{"compound": "a-SiN:H ([H] = 20 at.%, cell composition Si44N62H26)", "system": "one NO molecule", "method": "r2SCAN on r2SCAN+rVV10 geometries", "remark": "not checked against measurements; the glass is a bond-switching model; the search can miss sites where the gas takes an electron or reacts; for the intact gas, which may also react with the glass; in some cells the gas is partly an ion, which semilocal DFT favours, or the gas reacts beyond the saddle, or some of the gas's spin passes to the glass", "barrier to permeation (highest point of the easiest path through the glass, relative to the free gas, median over 5 cells) [eV]": 2.15}
{"compound": "polar orthorhombic (Pca21) HfO2 with Sc on 6.25% of the cation sites and Ta on 6.25% of the cation sites", "system": "stress-free, one quasi-random Hf28Sc2Ta2O64 cell", "method": "r2SCAN+rVV10", "volume per cation site [Å³]": 32.91, "mean polar displacement of the anions from their fluorite sites [Å]": 0.286}
{"compound": "Ru", "space_group": "P63/mmc", "system": "Ru divacancy", "method": "GGA-PBEsol", "remark": "not checked against measurements", "binding energy (positive if they attract) (2 × Ru vacancy) [eV]": 0.28}
{"compound": "rutile MgF2", "space_group": "P42/mnm", "system": "interstitial Si, with the pure elements as reservoirs", "method": "HSE", "remark": "a lower state may be missing; not checked against measurements", "formation energy with Fermi level at valence band top (charge -2) [eV]": 24.94, "formation energy with Fermi level at valence band top (charge -3) [eV]": 34.35}
{"compound": "gaseous CrCl4", "system": "name: chromium tetrachloride", "method": "r2SCAN-D4//ωB97X-D3(BJ)", "remark": "not checked against measurements", "vertical ionization energy [eV]": 9.90, "adiabatic ionization energy [eV]": 9.86, "vertical electron affinity [eV]": 2.86, "adiabatic electron affinity [eV]": 3.59, "anion vertical detachment energy [eV]": 4.13}
{"compound": "alpha-NbO2", "space_group": "I41/a", "system": "interstitial Pd", "method": "r²SCAN", "remark": "this charge state isn't settled", "distance from the Pd atom to its nearest neighbour, O (charge +4) [Å]": 1.97, "distance from the Pd atom to its nearest neighbour, O (charge 0) [Å]": 2.00}
{"compound": "reaction RhF6(g) + 4 [Al(CH3)2Cl]2(g) + 9/2 H2(g) → RhAl(s) + 4 Al(CH3)Cl2(g) + 3 Al(CH3)F2(g) + 9 CH4(g)", "method": "optB88-vdW//rev-vdW-DF2", "remark": "this method missed its lab check, putting depositions too far uphill", "electronic reaction energy [eV]": -17.36, "reaction free energy with each gas at 1 bar (200 °C) [eV]": -21.40, "reaction free energy with each gas at 1 bar (300 °C) [eV]": -22.32, "reaction free energy with each gas at 1 bar (400 °C) [eV]": -23.21}
{"compound": "amorphous In-Ga-Zn oxide (In:Ga:Zn = 2:1:1)", "system": "Ga atom (bonded to 4 O at 1.83 to 1.87 Å), defect-free, quenched sample 7", "method": "r²SCAN", "remark": "such values missed their lab check; a learned potential made the glass; the sign means little, as η is near 1", "quadrupole coupling C_Q of ⁷¹Ga [MHz]": 7.2, "field-gradient asymmetry η": 0.97}
{"compound": "gas-phase dissociation Si(NEt2)(OMe)2 → Si(NEt2)(OMe) + OCH3", "method": "r2SCAN-D4//ωB97X-D3(BJ)", "remark": "not checked against measurements", "bond dissociation energy at 0 K [eV]": 2.81}
{"compound": "SiMe3Cl adsorbed on fluorinated α-Al2O3(0001), with 15.3 bridging F per nm²", "system": "coverage 0.73 per nm², intact", "method": "RPBE-D3//r2SCAN+rVV10", "remark": "not checked against measurements", "adsorption energy (negative if bound) [eV]": -0.34}
{"compound": "HfZrO4", "space_group": "Pc", "system": "Ta on Hf's site next to interstitial H, polar orthorhombic phase, Hf and Zr in alternate (001) planes, charge -2, C1 symmetry, local vibrational mode: the 2nd highest of 3", "method": "PBEsol at r2SCAN's lattice", "harmonic wavenumber [cm-1]": 1300}
{"compound": "aqueous half-reaction [Ru(NH2OH)(H2O)5]³⁺ + e⁻ ⇌ [Ru(NH2OH)(H2O)5]²⁺", "system": "ligand, in any protonation state: hydroxylamine", "method": "ωB97M-V/SMD//B3LYP-D4 with no outer waters and a literature proton hydration energy", "remark": "this method missed its lab check; the method's mean absolute error on like measurements is 0.49 V", "standard reduction potential vs SHE [V]": 1.08}
{"compound": "an O vacancy in a stack of monoclinic HfO2(010) between Mo(110) electrodes with 5.6 more O per nm²", "system": "4.5 Å from the electrode's outer plane at interface 1, in the monoclinic HfO2, at a site bonded to 3 Hf, 9.4×10¹³ per cm²", "method": "HSE", "remark": "one site in one model; another charge is nearly as low", "charge state at the electrode's Fermi level [e]": 2, "number of Bader electrons that the electrode gains from the defect": 0.95, "shortest distance across the vacancy, Hf-Hf [Å]": 3.65}
{"compound": "Si–N scission of a water-solvated silicon nitride cluster (Si(NH2)3-N(SiH3)2) by H3PO4 in combination with the H3O⁺ cation", "system": "3 further explicit waters, etchant at 1 mol/L, its parts already together, associative path", "method": "r2SCAN-D4/SMD//B3LYP-D4", "remark": "this method missed its lab check; the change with temperature is unreliable; probably overstates the barrier, as another protonated group would leave first; ωB97M-V's Si-N barriers are far below those from measured etch rates", "log10 of the Eyring rate per bond in s⁻¹ (80 °C, 1 mol/L of preassociated etchant)": 6.0, "log10 of the Eyring rate per bond in s⁻¹ (160 °C, 1 mol/L of preassociated etchant)": 7.1}
{"compound": "amorphous InGaZnO4 of low density (5.24 g/cm³)", "system": "O atom (bonded to 2 In, 1 Ga and 1 Zn; to 1 In, 1 Ga and 1 Zn without the defect; 3.75 Å from the defect) at interstitial H (charge -1; as a hydroxyl; nearest metals Zn at 2.5 Å, Ga at 2.5 Å, In at 2.6 Å, In at 2.7 Å and Zn at 3.0 Å)", "method": "HSE06 on r2SCAN geometries", "remark": "such values missed their lab check; a learned potential made the glass; metals trap two of the electrons, and in HSE06 such forms are almost never as stable as charge +1; includes a lasting rearrangement of the glass", "quadrupole coupling C_Q of ¹⁷O [MHz]": -2.98}
{"compound": "the gas-phase ion-pair formation e⁻ + ZrCl4(NMe3) → ZrCl3(NMe3)⁺ + Cl⁻ + e⁻", "method": "ωB97M-V//ωB97X-D3(BJ)", "remark": "not checked against measurements", "thermochemical threshold energy at 0 K [eV]": 6.90}
{"compound": "AlCpCl2 adsorbed on Al/Sc-terminated Al3Sc(111)", "method": "detailed balance with unit sticking on RPBE//rev-vdW-DF2", "remark": "the same calculation in rev-vdW-DF2 missed its lab check on binding energies; some starts fell apart, so it may be short-lived", "log10 of the desorption rate constant in s⁻¹ (200 °C)": 11.4, "log10 of the desorption rate constant in s⁻¹ (300 °C)": 12.4, "log10 of the desorption rate constant in s⁻¹ (400 °C)": 13.0}
{"compound": "Co(CO)2(NO) on the Al/Co-terminated (110) surface of CoAl", "method": "RPBE//rev-vdW-DF2", "remark": "the same calculation in rev-vdW-DF2 missed its lab check", "formation energy (against Co(s), CH4(g), H2O(g), NH3(g) and H2(g)) [eV]": 4.97}
{"compound": "ionizing collision of an electron with a free MoCl2I molecule producing MoClI + Cl⁺ + 2e", "method": "CCSD(T)//ωB97X-D3(BJ)", "remark": "not checked against measurements", "thermochemical threshold energy at 0 K [eV]": 16.79}
{"compound": "amorphous HfO2 with 6.7 OH per nm²", "system": "Mo(CO)6 adsorbed, 1.19 nm² cell", "method": "optB88-vdW//r2SCAN+rVV10", "remark": "not checked against measurements; one patch of a glass that a learned potential made", "molecular adsorption energy (negative if bound) [eV]": -0.83}
{"compound": "the reaction Mo(NH)F5* → Mo(NH)F4* + F* on Mo/N-terminated β-Mo2N(001)", "method": "harmonic transition-state theory on rev-vdW-DF2", "remark": "this method missed its lab check on barriers", "log10 of the forward rate constant in s⁻¹ (200 °C)": 8.8, "log10 of the forward rate constant in s⁻¹ (300 °C)": 9.3, "log10 of the forward rate constant in s⁻¹ (400 °C)": 9.7, "log10 of the backward rate constant in s⁻¹ (300 °C, per site at unit coverages)": -9.3}
{"compound": "O2 adsorbed on α-cristobalite SiO2(101) with 4.9 F per nm²", "system": "coverage 0.61 per nm², intact", "method": "r2SCAN+rVV10", "remark": "not checked against measurements", "adsorption energy (negative if bound) [eV]": -0.15}
{"compound": "SiH2OC(CH3)(CHC(CH3)(O))/CoSi2(111) (Si-terminated)", "method": "RPBE//rev-vdW-DF2", "remark": "the same calculation in rev-vdW-DF2 missed its lab check", "formation energy (against CH4(g), H2O(g), SiH4(g) and H2(g)) [eV]": 5.97}
{"compound": "single Li atom on freestanding monolayer 1H-MoSe2 with a V_Mo defect", "method": "HSE06+rVV10 on r2SCAN+rVV10 geometries", "remark": "the same calculation in r2SCAN+rVV10 missed its lab check", "binding energy (at its deepest site, against the free atom, positive if bound) [eV]": 4.09, "energy relative to an adatom on the pristine sheet (at its deepest site) [eV]": -2.46}